Calculated properties

crystal, space group, functional, volume [Å³ per atom]
tetragonal Ag4Pd4Pt, I4/mmm, EAM (force field), 16